DFT results

formula & space group & case & experiment & method & remark & result \\
\hline
trigonal VS2 & P-3m1 & lattice parameters set to SeS2 values & - & mTASK & - & near-Fermi-level density of states (DOS, window half-width ≈ 0.2 eV) 0.665 states/eV per atom; average v_F 1.829 10⁵ m/s; electron spin polarization in an energy window around E_F 97.99 %; highest spin magnetic moment among all atomic sites 1.836 μB \\
triclinic TiNbMoAl2 & P-1 & +1% [001] uniaxial strain & - & PET-OMAD-S (machine-learned potential) & - & average volume per atom 15.9 Å³ per atom \\
trigonal ordered Ta0.5Nb0.5N & P-3m1 & lattice parameters set to TaMoN2 values & - & DFT-r2SCAN & - & average nearest-neighbor distance 2.197 angstrom; ⟨d⟩ from the Nb site to its 6 NNs 2.209 angstrom \\
KRhS2 & R3m & - & - & DFT-PBEsol & doubtful & static ε_r 12.0 \\
trigonal NbW3S7Te & P3m1 & - & - & HSE06+D3(BJ) & doubtful: it includes the strain energy of another functional's geometry & enthalpy of formation -0.90 eV atom⁻¹ \\
VSnPt2S8 & P3m1 & - & - & r2SCAN+rVV10 & - & near-Fermi-level density of states (DOS, window half-width ≈ 0.4 eV) 0.267 states/eV per atom; electron spin polarization in an energy window around E_F 68.49 %; highest spin magnetic moment among all atomic sites 1.389 μB \\
orthorhombic LaRuSi2 & Cmcm & - & - & PET-OMat-S (machine-learned potential) & without LO-TO splitting & highest-frequency Γ mode without LO–TO splitting 348 1/cm \\
fluorite CaF2 & - & under biaxial strain of -3% in the (110) plane & unstrained CaF2 (fluorite, Fm-3m): band gap = 12.2 eV (low temperature) & DFT-HSE06 & - & theoretical E_gap 9.44 eV \\